DFT results

Q: What does PBEsol on HSE06 geometries give for a complex of calcium substituting for gallium and cadmium substituting for gallium in gallium nitride (GaN) (charge -1, spin 1/2, about Cs symmetry, nucleus: Cd with 4 N at 2.15 to 2.18 Å, part of the defect, 2.18 Å from the atom with the most spin) (remark: the isotropic part lacks core polarization)?
A: The ¹¹¹Cd isotropic hyperfine coupling constant is 142 MHz and the axial hyperfine parameter b of ¹¹¹Cd (defined by A∥ = a + 2b) is -7.35 MHz.